cristobalite-type BAsO4 (space group I-4)
functional: the Bethe-Salpeter equation (on r²SCAN's bands)
Eb^BSE (lowest singlet exciton): 1.704 eV
E(S1) − E(T1): 585.2 meV
oscillator strength f of the lowest-energy bright exciton, maximized over light polarization: 0.5 per nm³
total oscillator strength of the lowest bright exciton: 0.35 per nm³
energy spacing from the lowest singlet exciton (S1) to the first nondark one: 0.000 meV
first bright exciton energy above S1: 0.000 meV

Bi4Te2S (space group R-3m)
functional: r²SCAN+D4
formation enthalpy: -0.24 eV/atom

Sc5SbTe4 (space group I4/m), (310) surface
functional: r²SCAN+rVV10
surface formation energy: 0.61 J m-2

huanzalaite (magnesium tungstate)
functional: DFT-r2SCAN
lattice thermal conductivity along the most conductive direction at 300 K (BTE, r2SCAN): 10.29 W/(m·K)

Ni2Pd (space group No. 71)
functional: DFT-r2SCAN
formation enthalpy: 0.05 eV/atom

BaNb7O9 (space group No. 123)
functional: r²SCAN, with independent particles
thin-film extinction coefficient (k) at λ = 365 nm: 2.02
film refractive index at 365 nm: 1.93

L12 niobium trialuminide
functional: r²SCAN, from the Fermi surface
average Drude plasma frequency: 5.74 eV

AgBi3 (space group No. 44)
functional: DFT-r2SCAN
mass density: 10.30 g/cm³
energy above the lowest-energy combination of other phases: 176 meV/atom
E_coh: 2.25 eV/atom
electronic DOS g(EF): 0.44 per eV per atom